First-principles data

[PBE0] AlB3N4 (P-6m2), P = 1.5 GPa: theoretical bandgap = 4.15 eV
[PBEsol+D3] Li2Be2CTe (P4mm), P = 20 GPa: theoretical bandgap = 0.00 eV